{"compound": "amorphous 3:1:2 indium-gallium-zinc oxide", "system": "Zn atom (bonded to 4 O; 3.90 Å from the defect) at interstitial H (charge +1; as a hydroxyl; nearest metals In at 2.4 Å, In at 2.4 Å, Ga at 2.4 Å, Zn at 2.6 Å and Zn at 3.2 Å)", "method": "HSE06 on r2SCAN geometries", "remark": "such values missed their lab check; a learned potential made the glass", "C_Q (e²qQ/h) of ⁶⁷Zn [MHz]": 19.5}
{"compound": "amorphous 5:1:3 indium-gallium-zinc oxide", "system": "Zn atom (bonded to 3 O and 1 H; to 4 O without the defect; 1.97 Å from the defect) at an O vacancy holding two H (charge +2; as one H on metal and a hydroxyl; the missing O was bonded to 2 In and 2 Zn; nearest metals In at 1.9 Å, Zn at 2.1 Å, Zn at 2.2 Å, In at 2.6 Å and Zn at 3.7 Å)", "method": "HSE06 on r2SCAN geometries", "remark": "such values missed their lab check; a learned potential made the glass", "C_Q (e²qQ/h) of ⁶⁷Zn [MHz]": 31.0}
{"compound": "amorphous 2:1:3 indium-gallium-zinc oxide", "system": "Zn atom (bonded to 4 O; 3.56 Å from the defect) at an O vacancy holding one H (charge -1; as H on metal; the missing O was bonded to 2 In and 1 Ga; nearest metals In at 1.9 Å, Ga at 1.9 Å, In at 2.4 Å, Zn at 2.6 Å and Zn at 3.3 Å)", "method": "LAK on r2SCAN geometries", "remark": "such values missed their lab check; a learned potential made the glass; it may ionize in a larger cell; metals trap two of the electrons, and in HSE06 such forms are almost never as stable as charge +1; the sign means little, as η is near 1", "C_Q (e²qQ/h) of ⁶⁷Zn [MHz]": 13.1}
{"compound": "a-InZnO (In:Zn = 5:1)", "system": "Zn atom (bonded to 4 O at 1.94 to 2.05 Å), sample 6, generated by quenching, no defect introduced", "method": "HSE06 on r2SCAN geometries", "remark": "such values missed their lab check; a learned potential made the glass", "C_Q (e²qQ/h) of ⁶⁷Zn [MHz]": -21.6}
{"compound": "amorphous 1:3:6 indium-gallium-zinc oxide", "system": "Zn atom (bonded to 4 O; 2.88 Å from the defect) at interstitial H (charge -1; as H on metal; nearest metals Zn at 1.7 Å, Ga at 1.9 Å, Zn at 2.1 Å, Ga at 2.4 Å and Zn at 2.9 Å)", "method": "LAK on r2SCAN geometries", "remark": "such values missed their lab check; a learned potential made the glass; usually not the lowest form at this charge", "C_Q (e²qQ/h) of ⁶⁷Zn [MHz]": -16.1}
{"compound": "a-GaZnO (Ga:Zn = 1:1)", "system": "Zn atom (bonded to 4 O; 2.96 Å from the defect) at interstitial H (charge -1; as a hydroxyl; nearest metals Zn at 2.5 Å, Zn at 2.6 Å, Zn at 3.0 Å, Ga at 3.0 Å and Zn at 3.2 Å)", "method": "r2SCAN", "remark": "such values missed their lab check; a learned potential made the glass; metals trap two of the electrons", "C_Q (e²qQ/h) of ⁶⁷Zn [MHz]": 11.5, "EFG asymmetry parameter η": 0.78}
{"compound": "amorphous 2:1:1 indium-gallium-zinc oxide", "system": "Zn atom (bonded to 4 O; 3.13 Å from the defect) at interstitial H (charge -1; as a hydroxyl; nearest metals Zn at 2.6 Å, Ga at 2.7 Å, In at 2.7 Å, In at 2.7 Å and Zn at 3.1 Å)", "method": "HSE06 on r2SCAN geometries", "remark": "such values missed their lab check; a learned potential made the glass; it may ionize in a larger cell; metals trap two of the electrons, and in HSE06 such forms are almost never as stable as charge +1; the sign means little, as η is near 1", "C_Q (e²qQ/h) of ⁶⁷Zn [MHz]": -33.5}
{"compound": "amorphous In-Zn oxide (In:Zn = 1:5)", "system": "Zn atom (bonded to 4 O; 2.97 Å from the defect) at interstitial H (charge +1; as a hydroxyl; nearest metals Zn at 2.3 Å, Zn at 2.4 Å, Zn at 2.8 Å, Zn at 2.8 Å and Zn at 2.8 Å)", "method": "r2SCAN", "remark": "such values missed their lab check; a learned potential made the glass", "C_Q (e²qQ/h) of ⁶⁷Zn [MHz]": 12.3, "EFG asymmetry parameter η": 0.88}
{"compound": "amorphous In-Ga-Zn oxide (In:Ga:Zn = 5:1:6)", "system": "Zn atom (bonded to 4 O; 2.21 Å from the defect) at an O vacancy holding two H (charge 0; as two H on metals; the missing O was bonded to 4 Zn; nearest metals Zn at 1.9 Å, Zn at 1.9 Å, Zn at 1.9 Å, Zn at 2.2 Å and Ga at 3.5 Å)", "method": "HSE06 on r2SCAN geometries", "remark": "such values missed their lab check; a learned potential made the glass", "C_Q (e²qQ/h) of ⁶⁷Zn [MHz]": 35.5}
{"compound": "a-InZnO (In:Zn = 1:2)", "system": "Zn atom (bonded to 4 O; 2.45 Å from the defect) at interstitial H (charge -1; as a hydroxyl; nearest metals In at 2.4 Å, Zn at 2.5 Å, Zn at 2.5 Å, In at 2.6 Å and Zn at 3.4 Å)", "method": "HSE06 on r2SCAN geometries", "remark": "such values missed their lab check; a learned potential made the glass; it may ionize in a larger cell; metals trap two of the electrons, and in HSE06 such forms are almost never as stable as charge +1", "C_Q (e²qQ/h) of ⁶⁷Zn [MHz]": -16.8}
{"compound": "a-GaZnO (Ga:Zn = 2:1)", "system": "Zn atom (bonded to 4 O; 3.18 Å from the defect) at an O vacancy holding one H (charge +1; as H on metal; the missing O was bonded to 2 Ga and 1 Zn; nearest metals Ga at 2.1 Å, Zn at 2.4 Å, Ga at 2.5 Å, Ga at 2.6 Å and Zn at 3.2 Å)", "method": "LAK on r2SCAN geometries", "remark": "such values missed their lab check; a learned potential made the glass", "C_Q (e²qQ/h) of ⁶⁷Zn [MHz]": -15.5}
{"compound": "amorphous 1:2:1 indium-gallium-zinc oxide", "system": "Zn atom (bonded to 5 O at 1.93 to 2.30 Å), sample 7, generated by quenching, no defect introduced", "method": "HSE06 on r2SCAN geometries", "remark": "such values missed their lab check; a learned potential made the glass", "C_Q (e²qQ/h) of ⁶⁷Zn [MHz]": 21.2}